Calculated properties

r2SCAN with HSE06 band edges run on ErSi contact on InP(001) (remark: this method failed a lab check: a barrier's change between two contacts on one III–V crystal; this method failed a lab check: a barrier's change between two nitrides or other such compounds on Si or Ge; 4f levels left out) finished: n-type Schottky barrier height = 0.16 eV, p-type Schottky barrier height = 1.18 eV
HSE06 + SOC run on interface of In0.8125Al0.1875As0.875Sb0.125 with AlAsSb (56.25% Sb) (substrate: InP(001)) finished: conduction band lineup (AlAs0.4375Sb0.5625 measured from In0.8125Al0.1875As0.875Sb0.125) = 0.847 eV, valence band lineup (In0.8125Al0.1875As0.875Sb0.125 measured from AlAs0.4375Sb0.5625) = 0.107 eV, computed band gap of In0.8125Al0.1875As0.875Sb0.125 = 0.525 eV, computed band gap of AlAs0.4375Sb0.5625 = 1.480 eV
r2SCAN with HSE06 band edges run on film of Al3W on a-ZrO2 (remark: a learned potential made the glass; doubtful) finished: p-type Schottky barrier height = 4.238 eV
r2SCAN with HSE06 band edges run on La2Sn5 contact on BAs(001) (remark: this method failed its lab check) finished: n-type Schottky barrier height = 1.16 eV, p-type Schottky barrier height = 0.60 eV
r2SCAN+rVV10 run on Ti(0001) coating on WC-terminated W2C(110) (remark: this method failed its lab check) finished: work of separation = 5.61 J/m2, work of adhesion (capped at twice the metal surface energy) = 4.81 J/m2, wetting angle = 0 degrees
a dielectric-dependent hybrid + SOC run on interface of KNbO3 with Ba0.5Pb0.5TiO3 (substrate: GdScO3(001)) finished: valence band lineup (KNbO3 measured from Ba0.5Pb0.5TiO3) = -0.766 eV, computed band gap of KNbO3 = 2.932 eV, computed band gap of Ba0.5Pb0.5TiO3 = 2.549 eV
r2SCAN+rVV10 run on CoPt(001) on top of YOF(0001) (remark: this method failed a lab check: work of separation) finished: work of separation = 0.65 J/m2
r2SCAN+rVV10 with HSE06 band edges run on VH2(111) on a SnWO4(100) substrate (remark: this method failed a lab check: a barrier's change between two metals on one substrate) finished: n-type Schottky barrier height = 0.14 eV, p-type Schottky barrier height = 1.63 eV